First-principles data

1. chalcopyrite CdGeP2 (I-42d), +0.5% biaxial strain in the (001) plane: PBE0 lowest ω_opt(Γ) (< 0 if imaginary) 67.76 cm⁻¹
2. Ca4 O5 Sr1 (C2/m): GGA-PBEsol lowest ω_opt(Γ) (< 0 if imaginary) 130.3 cm⁻¹, mean high-frequency relative permittivity 3.866, long-wavelength refractive index n∞ averaged over polarisation directions 1.966
3. Cl1 Ge1 N3 (P2_1/m): r²SCAN (remark: doubtful: it relaxed to a cell whose proportions differ from the given one's by over 8%) lowest ω_opt(Γ) (< 0 if imaginary) 46.70 cm⁻¹, mean high-frequency relative permittivity 3.627, long-wavelength refractive index n∞ averaged over polarisation directions 1.904
4. Al8 Cu1 Ti1 W2 (P312): EAM (force field) (remark: doubtful: it relaxed to a cell whose proportions differ from the given one's by over 8%) lowest ω_opt(Γ) (< 0 if imaginary) 44.23 cm⁻¹
5. B1 CdO, under biaxial strain of -0.75% in the (110) plane: PET-OMAD-S (machine-learned potential) lowest ω_opt(Γ) (< 0 if imaginary) 260.0 cm⁻¹
6. O1 Se3 Sr4 (Pmmm): r²SCAN+D3(BJ) lowest ω_opt(Γ) (< 0 if imaginary) -129.2 cm⁻¹, mean high-frequency relative permittivity 4.600, long-wavelength refractive index n∞ averaged over polarisation directions 2.145
7. Ba1 Ga1 Hg1 Pd1 (R3m): r²SCAN lowest ω_opt(Γ) (< 0 if imaginary) 64.82 cm⁻¹
8. Br2 Cl6 I3 Sb1 (P-1), P = 6 GPa: HSE06+D3(BJ) lowest ω_opt(Γ) (< 0 if imaginary) 66.65 cm⁻¹
9. C1 Ga2 S1 (I-42d), in the Al2CS lattice: r²SCAN lowest ω_opt(Γ) (< 0 if imaginary) 118.0 cm⁻¹, mean high-frequency relative permittivity 7.158, long-wavelength refractive index n∞ averaged over polarisation directions 2.675
10. Li2YAlSeS3 (Pm), on the lattice of Li2YScSeS3: r²SCAN lowest ω_opt(Γ) (< 0 if imaginary) 42.89 cm⁻¹, mean high-frequency relative permittivity 5.605, long-wavelength refractive index n∞ averaged over polarisation directions 2.368
11. As2 Pd1 Pt1 Sr2 (Pc): r²SCAN lowest ω_opt(Γ) (< 0 if imaginary) 64.38 cm⁻¹
12. Ca2 Mg1 S3 (Cc): MACE-MPA-0 (machine-learned potential) lowest ω_opt(Γ) (< 0 if imaginary) 58.37 cm⁻¹
13. Cd1 Hg4 Se1 Te4 (R3m), +4.5% (11-20) biaxial strain, out-of-plane dimension fixed: SevenNet-l3i5 (machine-learned potential) lowest ω_opt(Γ) (< 0 if imaginary) 17.34 cm⁻¹
14. As3 S1 Sc4 (Cmmm): HSE lowest ω_opt(Γ) (< 0 if imaginary) 113.7 cm⁻¹
15. Co3InN (Pm-3m), on the lattice of Co3PdN: r²SCAN lowest ω_opt(Γ) (< 0 if imaginary) 170.3 cm⁻¹
16. Al1 Mn1 Ni2 (Fm-3m): vdW-DF2 lowest ω_opt(Γ) (< 0 if imaginary) 147.6 cm⁻¹
17. As4 Be1 Si2 Zn1 (I-4): N12 lowest ω_opt(Γ) (< 0 if imaginary) 98.94 cm⁻¹
18. Ni1 Pt5 Ti1 (P4/mmm): GGA-PBEsol lowest ω_opt(Γ) (< 0 if imaginary) 76.25 cm⁻¹
19. B4 Mo1 Nb1 V2 (Amm2): GGA-PBEsol lowest ω_opt(Γ) (< 0 if imaginary) 227.3 cm⁻¹, electron-phonon interaction constant lambda 0.298, electron mean free path (EMFP) at room temperature 9.109 nm
20. B1 Ba1 Se3 (P1): r²SCAN lowest ω_opt(Γ) (< 0 if imaginary) 37.80 cm⁻¹, mean high-frequency relative permittivity 5.008, long-wavelength refractive index n∞ averaged over polarisation directions 2.238
21. Al2 Mg2 Se1 Te4 (P-3m1), +1% strain applied along the [1-100] axis: PET-OMAD-S+D3(BJ) (machine-learned potential) lowest ω_opt(Γ) (< 0 if imaginary) 30.55 cm⁻¹
22. O6 Te1 Ti1 Zn1 (P312): GGA-PBEsol lowest ω_opt(Γ) (< 0 if imaginary) 61.93 cm⁻¹, mean high-frequency relative permittivity 5.308, long-wavelength refractive index n∞ averaged over polarisation directions 2.304, ne − no -0.365
23. Mg3Pd6Ag2Au (C2/m), +1.6% biaxial strain in the (001) plane, other dimensions held: GGA-PBEsol lowest ω_opt(Γ) (< 0 if imaginary) 55.57 cm⁻¹
24. Ag4Zn2InGa (Cmmm), +1.5% uniaxial strain along [001]: HSE lowest ω_opt(Γ) (< 0 if imaginary) 36.60 cm⁻¹